Within HSE06, a carbon dopant on a boron site complexed with a vacancy on the boron sublattice in zinc-blende BN (charge -1, spin 1/2, about Cs symmetry, nucleus: B with 4 N at 1.48 to 1.60 Å, 3.05 Å from the atom with the most spin, mean of 2 alike) (remark: in a test radical the isotropic part was over 25% off the all-electron value) is found to have a principal ¹¹B hyperfine coupling constant of smallest magnitude of -1.82 MHz, an intermediate-magnitude principal value of A(¹¹B) of -3.50 MHz, a ¹¹B principal hyperfine component Azz (largest in magnitude) of -4.12 MHz and a core-polarization correction to the ¹¹B Fermi-contact hyperfine coupling of 0.32 MHz.